PbZnSSe (P3m1, #156); DFT (PBEsol); single-crystal elastic constant C13 38.32 GPa; single-crystal elastic constant C33 81.99 GPa; single-crystal elastic constant C44 23.38 GPa; Poisson's ratio (Voigt–Reuss–Hill average) 0.315; longitudinal sound velocity v_l (polycrystalline) 3.607 km s⁻¹; polycrystalline transverse sound velocity 1.873 km s⁻¹
CaAgSbO4 (I-4, #82), lattice fixed to that of CaAgAsO4; DFT (r2SCAN); lowest zone-center optical phonon frequency (negative if imaginary) 53.19 cm-1; orientationally averaged electronic relative permittivity ε_r,∞ 3.275; long-wavelength index of refraction (isotropic average) 1.810
CuSiTe3 (R-3, #148); HSE06+D3(BJ); density of states within about 0.4 eV of the Fermi energy 0.454 states/eV per atom
NaAgYInI6 (R3, #146), (0001) in-plane biaxial strain of +1%; hybrid DFT (HSE06); theoretical energy band gap 3.26 eV
Nb2PtPd (P4/mmm); hybrid DFT (HSE06); lowest zone-center optical phonon frequency (negative if imaginary) 101.1 cm-1
Au3Zn (P4/mmm, #123); HSE12; lowest zone-center optical phonon frequency (negative if imaginary) 57.07 cm-1
NbW4VC6 (P-6m2, #187); hybrid DFT (HSE06) (remark: doubtful: it includes the strain energy of another functional's geometry); heat of formation -0.19 eV atom⁻¹
Ba2OsBiO6 (R-3, #148), at a pressure of 1.5 GPa; r2SCAN+SOC (remark: not the ground state); highest spin magnetic moment among all atomic sites 2.043 μB; maximum absolute site-resolved orbital moment m_orb 0.081 μB
ScTaO4 (I4_1md, #109); DFT (PBEsol); heat of formation -3.24 eV atom⁻¹
Ba3Al2MoO9 (P-3m1, #164), at a pressure of 6 GPa; DFT (r2SCAN); lowest zone-center optical phonon frequency (negative if imaginary) 120.1 cm-1
AlIn3Ga2As2P4 (C2); PET-OMAD-S (machine-learned potential); Hill-averaged shear modulus G_H 32.55 GPa; Hill-averaged Young's modulus 84.11 GPa; highest Γ-point phonon frequency of the simulation cell 397.6 cm-1; mixing enthalpy with respect to I-4m2 In2GaAsP2 and I-4m2 Al2GaAsP2 1.772 meV per atom; Poisson's ratio (Voigt–Reuss–Hill average) 0.292; Vickers hardness (empirical model) 4.915 GPa
CaCo2SiSb (I4mm, #107); hybrid DFT (HSE06); lowest zone-center optical phonon frequency (negative if imaginary) 168.3 cm-1
Nb3S5Se (P3m1, #156); DFT (PBEsol); density of states within about 0.2 eV of the Fermi energy 0.921 states/eV per atom
LaRuNAs (P4/nmm, #129); hybrid DFT (HSE06); bulk modulus K 162 GPa
Cs2CaS2 (Ibam, #72), lattice fixed to that of Cs2CaSe2; DFT (r2SCAN); theoretical direct gap E_g,dir 3.011 eV
GaB3AsBi3 (Cm, #8); DFT-LDA (remark: doubtful: it includes the strain energy of another functional's geometry); heat of formation 0.55 eV atom⁻¹